PW91 gives LaRu3Pb2 (P6/mmm) (at 3 GPa) a density of states within about 0.2 eV of the Fermi energy of 1.121 states/eV per atom.